First-principles data

Within r2SCAN+rVV10, a Pca2_1 Hf<sub>0.5</sub>Zr<sub>0.5</sub>O<sub>2</sub> (101) slab in vacuum (4 cation layers) (polar axis along c, alternating Hf and Zr planes, clean surfaces) (remark: not checked against measurements) is found to have a polar displacement in the middle of the film as a fraction of the bulk value, along the bulk displacement direction of 55 %, an in-plane cation–anion polar displacement magnitude δ<sub>∥</sub> at the film center of 0.198 angstrom and a surface-normal component of the polar displacement at mid-thickness (cations vs. anions, toward the positive face) of 0.020 angstrom.
Within r2SCAN-D4/SMD//B3LYP-D4, the aqueous-phase reaction of HF, aided by H<sub>3</sub>O⁺, with the silicon nitride model compound SiF<sub>3</sub>-NHSiH<sub>3</sub> to break the Si–N bond (3 more waters included explicitly, 1 mol dm⁻³ etchant with its components already associated, proceeds associatively) (remark: this method missed its lab check; no saddle was found, so a constrained structure stands in for it) is found to have a Gibbs free energy of TS3 (Si-N bond cleavage) relative to the separated reactants at 25 °C of 8.8 kJ mol⁻¹.
Within HSE06 on r2SCAN+rVV10 geometries, a 4-layer stack of H-MoTe2 in AbA CaC AbA BcB stacking (stacking notation starts at the bottom, capitals mark anions) (remark: not checked against measurements) is found to have a mean on-site electrostatic potential of layer 2 with respect to that of layer 1 (layers labeled from the bottom) of 57.1 mV, a mean on-site electrostatic potential of layer 3 with respect to that of layer 2 (layers labeled from the bottom) of -51.1 mV and a mean on-site electrostatic potential of layer 4 with respect to that of layer 3 (layers labeled from the bottom) of -59.3 mV.
Within transition-state theory on rev-vdW-DF2//r2SCAN+rVV10, the reaction [C6H5N]H* + MoO2Cl2 → [C6H5N]MoO2Cl* + HCl at a full inhibitor layer of aniline (bound by aniline + OH* → C6H6N* + H2O; 2.7 per nm²), less one molecule per cell, on amorphous MoO3 with 4.1 OH per nm² (a model of molybdenum's native oxide) (1.46 nm² cell, gas at 10 Pa) (remark: not checked against measurements; a structure isn't fully relaxed; from a constrained structure, not a true saddle; one patch of a glass that a learned potential made; with estimated vibrations) is found to have a log10 of the net turnover frequency in s⁻¹ at 250 °C, neglecting competing reactions of -6.4, a log10 of the net turnover frequency in s⁻¹ at 400 °C, neglecting competing reactions of -5.1 and a log10 of the net turnover frequency in s⁻¹ at 550 °C, neglecting competing reactions of -4.1.
Within r2SCAN on HSE06 geometries, a C<sub>Al</sub> center in w-AlN (q = 0, S = 1/2, approximate Cs symmetry) is found to have a spin population summed over all Al atoms of 0.17 electrons, a spin population summed over all C atoms of 0.65 electrons and a spin population summed over all N atoms of 0.18 electrons.
tetragonal (P42/nmc) ZrO2 with Lu on 12.5% of the cation sites and Ta on 12.5% of the cation sites (stress-free, one quasi-random Zr24Lu4Ta4O64 cell) was studied in HSE (remark: not checked against measurements), where its calculated energy gap (counting any defect levels) equals 5.39 eV.
A Pt<sub>Ga</sub> center in monoclinic InGaZnO<sub>4</sub> [No. 10] (Ga and Zn ordered in rows, charge +2, spin 1/2, about C1 symmetry, nucleus: Ga with 5 O at 1.85 to 2.17 Å, 3.45 Å from the atom with the most spin) was studied in HSE (remark: the isotropic part lacks core polarization), where its ⁶⁹Ga A-tensor eigenvalue of least magnitude equals 15.2 MHz, its intermediate-magnitude principal value of the ⁶⁹Ga hyperfine tensor equals 15.4 MHz and its gallium-69 hyperfine parameter along the principal axis of strongest coupling equals 36.6 MHz.
Phosphorus trapped by the aluminum vacancy in cubic RuAl [No. 221] (P adjacent to 8 Ru and 6 Al) was studied in PBEsol on rescaled r2SCAN geometries (remark: not checked against measurements; the lone vacancy reconstructs, with one Ru atom moved from its own site to a site of Al), where its ZPE-uncorrected E<sub>bind</sub>(P_i–vacancy) with attraction taken as positive equals 7.05 eV and its E<sub>b</sub>(P–vacancy) for interstitial P (positive = bound, incl. r²SCAN ZPE) equals 7.09 eV.
Within rev-vdW-DF2, an ordered monolayer of the carboxylic acid C11H5F17O2 (R-COOH → RCOO* + H*, R = 1H,1H,2H,2H-perfluorodecyl, H* on a surface anion) on bare α-Al2O3(0001) (2.56 molecules per nm², 1 per cell) (remark: this kind of calculation missed its lab check) is found to have a monolayer height, measured from the uncoated surface's highest atom to the molecules' highest atom with H omitted of 10.9 angstrom.
Within r2SCAN+rVV10//rev-vdW-DF2, MoOF<sub>4</sub>* + SiH<sub>3</sub>* → MoOF<sub>3</sub>* + SiH<sub>3</sub>F* on Mo(110) (remark: the same calculation in rev-vdW-DF2 missed its lab check) is found to have an activation energy relative to the separately adsorbed reactants of 0.43 eV.
Within r2SCAN on HSE06 geometries, a Cu<sub>Hf</sub> center in monoclinic HfO<sub>2</sub> (charge -2, spin 1/2, about C1 symmetry, nucleus: O with 1 Cu at 1.91 Å and 2 Hf at 1.99 to 2.09 Å, 1.91 Å from the atom with the most spin) is found to have an oxygen-17 quadrupole coupling constant (QCC) of -2.64 MHz and a site spin magnetisation (Voronoi-cell integration) of 0.072 electrons.
Within binary-encounter-Bethe (BEB) theory on Hartree-Fock orbitals with an ωB97M-V threshold, gaseous TaClBr4 (name: tetrabromochlorotantalum) (remark: not checked against measurements; Hartree-Fock's electronic state may differ from DFT's) is found to have a total electron-impact ionization cross section at 100 eV of 20.6 Å², a total electron-impact ionization cross section at 200 eV of 15.6 Å², a total electron-impact ionization cross section at 500 eV of 8.88 Å² and a total electron-impact ionization cross section at 1000 eV of 5.31 Å².
The reaction HfCl3* + F* → HfFCl3(g) at the added Hf atom (originally bonded to 6 F) on (100) HfF<sub>4</sub> with one additional HfF<sub>4</sub> unit (1.52 nm² surface cell) was studied in r2SCAN+rVV10 (remark: not checked against measurements), where its etch product desorption energy equals 1.85 eV.
Within r2SCAN+rVV10, an unsupported (101) nanosheet comprising 8 cationic layers of t-ZrO<sub>2</sub> (P42/nmc) (each surface loses 4 O per 45 Å² cell and gains 2 F per O lost, hkl referred to a 3.6 × 3.6 × 5.2 Å cell) (remark: not checked against measurements; it may have no barrier to the lower form; only metastable) is found to have a surface energy per unit area (mean of both faces, relative to the crystal and free HF and H2O at 0 K) of -0.98 J/m2, a total energy referenced to the monoclinic (P21/c) bulk crystal and isolated HF and H<sub>2</sub>O at T = 0 K of -112.7 meV per cation, an E(products) − E(reactants) per O replaced by 2 F when the clean slab reacts with HF and liberates H<sub>2</sub>O of -1.732 eV, an E − E<sub>min</sub> (E<sub>min</sub>: lowest energy found for this film) of 28 meV per cation, a magnitude of the vacuum-level step across the film of 0.03 eV and a shift in bulk-based ionization potential from the bare-slab value (averaged over both surfaces) of 1.68 eV.
rutile TiO2 with 2 Al for Ti and 1 O vacancy in 8 formula units (lowest arrangement found, (110) film clamped to the lattice of SnO2, space group P1, the ideal rutile cell's axes a ≤ b, single domain at 0 K and fixed strain) was studied in DFT-LDA (remark: the same calculation in r2SCAN+rVV10 missed its lab check; the cell is polar, so this may be a frozen ferroelectric's response; r2SCAN+rVV10 missed a lab check of how strain shifts anatase's soft mode; undoped rutile TiO2 comes out much too soft), where its out-of-plane induced polarization at 1 MV/cm (softer sense) equals 4.09 μC/cm2 and its energy density ∫E dP on charging to 1 MV/cm in the softer of the two out-of-plane directions equals 2.06 J/cm³.
Within ωB97M(2)//PBE0-D3(BJ), the gas-phase reaction MgCl(OH) → MgCl + OH (remark: not checked against measurements) is found to have an enthalpy of bond dissociation at 298 K of 438.7 kJ mol⁻¹.
the FeB-type TiSi(010) / O (7.7 atoms/nm²) / FeB-type TiSi(010) stack (written bottom/top, parallel close-packed rows) was studied in r²SCAN (remark: an idealized interface), where its σ<sub>Bader</sub>(O) equals -10.4 e/nm².
anatase-type TiO<sub>2</sub> containing 2 interstitial Li and 2 Ti-site Ga for every 8 formula units (lowest in energy of the arrangements tried, relaxed to σ<sub>ij</sub> = 0, P-1 space group, indexed on the ideal anatase cell with a ≤ b) was studied in r2SCAN+rVV10 (remark: this method missed its lab check), where its wavenumber of the soft transverse optical phonon polarised along a equals 116 cm⁻¹, its polar soft-mode frequency ω<sub>SM</sub> along b equals 200 cm⁻¹, its c-axis soft-mode frequency equals 136 cm⁻¹, its fractional soft-mode contribution to ε<sub>ion</sub> along a equals 0.61, its relative contribution of the soft mode to the lattice dielectric constant along b equals 0.24 and its ratio of the soft-mode dielectric strength to the ionic permittivity along c equals 0.11.
Within transition-state theory on rev-vdW-DF2//r2SCAN+rVV10 (no better than guessing on published processes), the initial uptake of Mo(C6H6)2 with no inhibitor on bare W(110) surface versus an amorphous Si<sub>3</sub>N<sub>4</sub> surface with 4.3 NH<sub>2</sub> per nm² and 4.3 NH per nm² (precursor partial pressure 10 Pa) (remark: this method missed its lab check on sticking probabilities; first steps on ideal surfaces, not a film's selectivity; one patch of a glass that a learned potential made; the limits are for a further step that takes 1 s or no time; the slab has a lower form; this approach missed its lab check on selectivity; uptake on Si3N4 may be too low; uptake on W(110) may be too high) is found to have a lower bound on log10 of the ratio of uptake rates, W(110) to Si<sub>3</sub>N<sub>4</sub>, at 150 °C of 18.0, a lower bound on log10 of the ratio of uptake rates, W(110) to Si<sub>3</sub>N<sub>4</sub>, at 250 °C of 15.6, a lower bound on log10 of the ratio of uptake rates, W(110) to Si<sub>3</sub>N<sub>4</sub>, at 350 °C of 13.9, an upper bound for the uptake rate on W(110) relative to that on Si<sub>3</sub>N<sub>4</sub>, as log10, at 150 °C of 21.6, an upper bound for the uptake rate on W(110) relative to that on Si<sub>3</sub>N<sub>4</sub>, as log10, at 250 °C of 18.3 and an upper bound for the uptake rate on W(110) relative to that on Si<sub>3</sub>N<sub>4</sub>, as log10, at 350 °C of 16.0.
the aqueous reaction H3PO4 + Si(OH)(SiH3)3 → Si(OH)(SiH3)2(OP(O)(OH)2) + SiH4 (undissociated molecules at 1 mol/L in pure water, no explicit solvent) was studied in ωB97M-V/C-PCM//B3LYP-D4 (remark: checked against only a few measurements), where its ΔG at 25 °C equals -98.6 kJ mol⁻¹.
Within harmonic transition-state theory on r2SCAN+rVV10//rev-vdW-DF2, adsorbed WOCl<sub>4</sub> + adsorbed H → adsorbed WOCl<sub>3</sub> + adsorbed HCl on Si-terminated tetragonal WSi<sub>2</sub>(112) (remark: the same calculation in rev-vdW-DF2 missed its lab check on barriers; the saddle is only one stage's, and another may be higher; a lower path, on which other bonds change too, may exist; the barrier may be far too high, as the path may not begin at the reactant's lowest pose; DFT didn't follow the whole path) is found to have a log10 of the forward rate coefficient in s⁻¹ per surface site at 200 °C, for unit coverages of the reactants of -9.4, a log10 of the forward rate coefficient in s⁻¹ per surface site at 300 °C, for unit coverages of the reactants of -5.5 and a log10 of the forward rate coefficient in s⁻¹ per surface site at 400 °C, for unit coverages of the reactants of -2.7.
InMe3 adsorbed on bare rutile SnO2(110) (coverage 0.78 per nm², reacted: split into InC2H6 (on O) and CH3 (on O), 1 In-C bond opened) was studied in r2SCAN+rVV10 (remark: not checked against measurements; electrons probably enter the slab's conduction band, so it's sensitive to the cell and method; depends on the slab's thickness), where its reactive adsorption energy relative to the gas-phase molecule (negative = exothermic) equals -3.22 eV.
the gas-phase dissociation (CF3)2CHOH⁺ → CF3CH(O)CF3 + H⁺ (parent molecule: hexafluoroisopropanol) was studied in ωB97M-V//ωB97X-D3(BJ) (remark: not checked against measurements), where its ΔE of dissociation at 0 K equals 6.75 eV.
a pair of neutral O and W atoms in vacuum (pair energy minus the sum of the isolated-atom energies, lowest state found) was studied in scalar-relativistic MP2 (remark: not checked against measurements; lacks spin-orbit coupling, which matters here), where its E<sub>int</sub> at R = 1.4 Å equals -4.437 eV and its E<sub>int</sub> at R = 1.5 Å equals -6.640 eV.
cyclo[CH2CHCHCHCHCH] adsorbed on Ru(0001) precovered with 9.8 O per nm² (surface cell area 1.02 nm²) was studied in rev-vdW-DF2 (remark: an adsorbed state may be short-lived), where its q<sub>ads</sub> (Bader) equals 0.01 e, its change in work function due to adsorption equals -1.20 eV and its highest unscaled harmonic adsorbate frequency ω<sub>max</sub> equals 3112 cm⁻¹.
Within PBE0-D3(BJ)//ωB97X-D3(BJ), the gas-phase electron-impact dissociative ionization e + TaO<sub>2</sub> → TaO⁺ + O + 2e (remark: not checked against measurements) is found to have a thermodynamic threshold (T = 0 K) of 14.59 eV.
C on N's site next to C on Si's site in beta-Si3N4 [P63/m] (charge +1, on the N site with 3 Si at 1.73 Å, atom: Si with 3 N at 1.72 to 1.74 Å and 1 C at 1.93 Å, 1.9 Å from the defect) was studied in HSE06 ΔSCF on r2SCAN geometries (remark: such values missed their lab check; the frozen core may make Si's shifts 10 to 20% too large), where its Si 2p BE shift vs. pristine crystal equals 0.32 eV.
Within r2SCAN+rVV10, an Rh(111) substrate with a pseudomorphic W coating (coverage of 1 monolayer) (remark: the slab's magnetism may be an artefact) is found to have a work function of 5.72 eV, a d<sub>min</sub>(first layer–Rh_sub) of 2.64 angstrom, a Bader charge q per atom, first atomic layer of 0.29 e, an abs(m<sub>s</sub>) per atom in the topmost layer, Hirshfeld partitioning of 0.00 μ_B and a d-band center of the topmost atomic layer (E<sub>F</sub> = 0) of 0.07 eV.
Within RPBE, Ru-for-Al substitution at the (112)[1-10] symmetric tilt grain boundary in the θ phase CuAl<sub>2</sub> (solute concentration at the boundary of 1 atom/0.83 nm²) (remark: not checked against measurements; a lower, rearranged form isn't counted; the fracture surfaces are metastable) is found to have a solute-induced change in the work of separation per solute atom in the Rice-Wang model, solute staying where cleavage leaves it (negative = embrittling) of 0.93 eV.
Within LAK on r2SCAN geometries, an O atom (bonded to 3 In and 1 Zn at 2.13 to 2.19 Å) in amorphous In-Zn-O with In:Zn = 1:1 (pristine, quenched model 1) (remark: such values missed their lab check; a learned potential made the glass) is found to have a ¹⁷O quadrupole coupling C_Q (eQV_zz/h) of 2.69 MHz.
one Pt atom on a free-standing 1H-MoS<sub>2</sub> monolayer with an S tetravacancy, two adjacent sites vacant in both the top and bottom faces was studied in rev-vdW-DF2 on r2SCAN+rVV10 geometries (remark: the same calculation in r2SCAN+rVV10 missed its lab check), where its E<sub>sheet</sub> + E<sub>free</sub> atom − E<sub>sheet</sub>+atom at the most stable site equals 5.55 eV, its transition-state energy relative to the isolated atom, for passage through the sheet equals -4.04 eV, its energy of the lowest-energy site referenced to the adatom on the pristine sheet equals -2.47 eV and its energy of the penetration transition state referenced to the adatom on the pristine sheet equals -0.96 eV.
Ti(HCl)(NH<sub>2</sub>)Cl* on N/Ti-terminated TiN(100) was studied in rev-vdW-DF2, where its q<sub>ads</sub> (Bader) equals -0.07 e, its ΔWF on adsorption, 1.07 nm² per adsorbate equals 0.13 eV and its highest unscaled harmonic adsorbate frequency ω<sub>max</sub> equals 3433 cm⁻¹.